Simulation summary

Compound; Space group; System; Method; Remark; Result
TaMo (110); I4/mmm, tetragonal; thickness t = 14.4 Å; WC; -; electronic density of states near the Fermi level (within about 0.2 eV) 0.926 states/eV per atom
AlTa₂W₅; Pm, monoclinic; -; HSE; -; calculated E_gap 0.00 eV
Bi₃InTe₆ (010); Cmc2₁, orthorhombic; thickness t = 7.6 Å; PET-OMat-S (machine-learned potential); -; surface formation energy 0.13 J/m2
PtS (platinous sulfide); P4₂/m, tetragonal; Co_Pt (site 3 of 3), Co doping level: 12.5%; BLYP; -; "total magnetization of the cell 0.993 Bohr magnetons; highest spin moment of any atom 1.026 Bohr magnetons"
Y₂FeNiGe₄ (010); Amm2, orthorhombic; thickness t = 8.2 Å; r²SCAN; -; calculated E_gap 0.00 eV
Ga₇PAs₅Sb; Cm, monoclinic; neutral Ga_As (site 3 of 5), supercell size: 42 atoms; HSE; -; "calculated largest gap near E_F 0.887 eV; calculated energy gap between occupied and unoccupied states 0.000 eV"
pyrite-type SiN₂; -; As_N, 1 in every 16 substituted; mBJ; -; "calculated largest gap near E_F 4.292 eV; calculated energy gap between occupied and unoccupied states 4.292 eV"
TiAg₂F₈; P3̄m1, trigonal; -; r²SCAN; -; electronic density of states near the Fermi level (within about 0.4 eV) 0.139 states/eV per atom
NiAl₂ (100); I4/mmm, tetragonal; thickness t = 6.0 Å; LDA; doubtful; electronic density of states near the Fermi level (within about 0.2 eV) 0.602 states/eV per atom
TiCoPtAl; R3m; neutral Ti vacancy, 32-atom cell, from the pure elements; r2SCAN+rVV10; -; formation energy E_f 4.01 eV
In₂Sn₅; Immm, orthorhombic; -; LDA; doubtful: it includes the strain energy of another functional's geometry; enthalpy of formation 0.06 eV/atom
Mg₂ScSn₃; Cmmm, orthorhombic; -; GGA-PBEsol; -; enthalpy of formation -0.36 eV/atom
Ag₃Cu₄ (112̄0); R3̄m, rhombohedral; thickness t = 4.1 Å; WC; doubtful: it includes the strain energy of another functional's geometry; surface formation energy 1.61 J/m2
Ca₅InSi₂; Fmmm, orthorhombic; neutral Va_In, 32-site supercell, all Δμ = 0 relative to the elemental phases; PET-OMAD-S (machine-learned potential); -; formation energy E_f 1.39 eV
Au₁₆CdCu₁₁Zn₄; C2/m, monoclinic; -; r²SCAN; -; "lattice parameter a 11.63 angstrom; unit-cell edge length b 11.65 angstrom; length of lattice vector c 7.695 angstrom"
In5NP3As; Cm; (010) surface, 4.0 Å film; HISS; -; calculated minimum vertical band gap 2.823 eV